Calculated properties

At the HSE06 level, a complex of C replacing N and an interstitial O atom in β-silicon nitride (P6₃/m, no. 176) (charge 0, spin 1/2, on the N site with 3 Si at a mean 1.74 Å, about Cs symmetry, nucleus: N with 3 Si at 1.73 to 1.75 Å, 3.38 Å from the atom with the most spin, mean of 2 alike) shows a principal ¹⁴N hyperfine value (smallest in size) of 4.11 MHz, a principal ¹⁴N hyperfine value (middle in size) of 4.22 MHz, a principal ¹⁴N hyperfine value (largest in size) of 6.86 MHz and a core-polarization part of the isotropic ¹⁴N hyperfine coupling of -0.73 MHz.